Calculated properties

| Crystal | Symmetry | Case | Method | Calculated bandgap energy [eV] |
|---|---|---|---|---|
| CdZn2SeTe2 | P3m1 | +0.75% uniaxial strain along [11-20] | r2SCAN | 0.58 |
| HgEu | R-3m | - | HSE06 | 0.00 |